DFT results

Calculations on O/W(110) (100 L O2 at 300 K) with kinetic Monte Carlo on PET-MAD (a learned potential) yield an oxygen coverage of 0.75 ML.

With PET-MAD (a learned potential), we obtain for a-SiO2 model D with P hopping by the O-Si(IV)-O route around site 1 (Si-O-Si = 112° and 124°) a formation energy E_f relative to the atom in bulk crystalline Si of 3.68 eV and an Em of 0.738 eV.

With a tunnelling model on r²SCAN (VASP, unrelaxed), we obtain for a-Ti0.50Si0.50/Si (wide contact sample 6, dopant: Sb_Si, plane 4, site 6, NN: 4 Si) a log₁₀[ρc/(Ω cm²)] of -9.41.

With r²SCAN (VASP, relaxed), we obtain for Sn for Si in plane 2 (site 4, with 3 Ti and 3 Si as neighbours) at a contact of amorphous Ti0.50Si0.50 on Si, sample 16 a bulk-to-site segregation energy of -0.763 eV, a ΔΦBn of -0.0293 eV and a volume expansion caused by the dopant of 9.88 Å^3.

Calculations on the insertion of C(OH)2 into H3Ge-PH2 with OrbMol (a learned potential, on PBE0 structures) yield a binding energy of the pre-reaction complex of 19.58 kJ mol⁻¹, an insertion TS energy relative to isolated reactants of 100.19 kJ mol⁻¹ and an overall reaction energy of -91.61 kJ mol⁻¹.

Calculations on C_Si in the film at the a-Ti0.50Si0.50/Si interface (sample 7, site 11, neighbors: 7 Ti, 2 Si) with HSE06 (our DFT code, unrelaxed) yield a bulk-to-site segregation energy of -0.437 eV and a ΔΦBn of 0.00913 eV.

Calculations on the O-doped Cu Σ5(210) grain boundary (interstitial site 1, 4× cell) with PET-MAD (a learned potential) yield a GB segregation energy E_seg per defect of -0.973 eV and an excess volume per unit grain boundary area of 0.404 angstrom.

Calculations on Cu hopping along O-Si⁴⁺-O in amorphous SiO2, model B (around 70: Si-O-Si 132° and 141°) with charge +1 with r²SCAN (VASP, on a learned potential's structure) yield a hop reaction energy (EFS − EIS) of -3.20 eV and an Em of 0.0878 eV.

Calculations on a Σ13(320) grain boundary in Rh with S in hole 1 and S for its tight atom with PET-MAD (a learned potential) yield a GB segregation energy E_seg per defect of -1.70 eV, a specific grain-boundary energy of -0.664 J/m² and an excess volume per unit grain boundary area of 1.07 angstrom.

With PET-MAD (a learned potential), we obtain for a Σ11(113) grain boundary in rhodium with chlorine replacing the host atom at the most spacious site a GB segregation energy E_seg per defect of -0.95 eV, a specific grain-boundary energy of -0.841 J/m² and an excess volume per unit grain boundary area of 1.69 angstrom.

With r²SCAN (VASP, relaxed), we obtain for In for Si in plane 2 (site 4, with 2 Ti and 4 Si as neighbours) at a contact of amorphous Ti0.50Si0.50 on Si, sample 9 a bulk-to-site segregation energy of -1.95 eV, a ΔΦBn of 0.238 eV and a volume expansion caused by the dopant of 6.11 Å^3.

With PET-MAD (a learned potential), we obtain for the migration of arsenic from the NH-substituted O site past Si⁴⁺ to O at the interface of Si(111) with SiO2 (model D, Si–O–Si angles of 145° and 134° around site 24) a formation energy E_f relative to the atom in bulk crystalline Si of 3.84 eV and a hop reaction energy (EFS − EIS) of 1.48 eV.

Calculations on Ga substituting for Si in atomic layer 1 of the interface between amorphous Ti0.33Si0.67 and Si (site 3, coordinated by 2 Ti and 4 Si, sample 2) with a tunnelling model on r²SCAN (VASP, relaxed, force limit: 0.01) yield a log₁₀[ρc/(Ω cm²)] of -9.07.

With OrbMol (a learned potential, on PBE0 structures), we obtain for H3Si–SiH3 bond insertion by CF(OH) an insertion TS energy relative to isolated reactants of 67.39 kJ mol⁻¹, an overall reaction energy of -162.49 kJ mol⁻¹ and a singlet–triplet splitting of the attacking species of 247.77 kJ mol⁻¹.

Calculations on the gallium diffusion hop along Si⁰–Si¹⁺–O in SiO2/Si(110) interface model A (entry 60, d(Si–Si) = 2.45 Å, ∠Si–O–Si = 150°) with r²SCAN (VASP, on a learned potential's structure, mesh: 2, spin orbit: False) yield a formation energy E_f relative to the atom in bulk crystalline Si of 2.67 eV and an Em of 0.224 eV.

Calculations on Ge hopping along O-Ge(for Si⁴⁺)-O at a Si(001)/SiO2 interface, model A (around 1: Si-O-Si 118° and 132°) with PET-MAD (a learned potential) yield a formation energy E_f relative to the atom in bulk crystalline Si of 3.08 eV and a hop reaction energy (EFS − EIS) of -0.531 eV.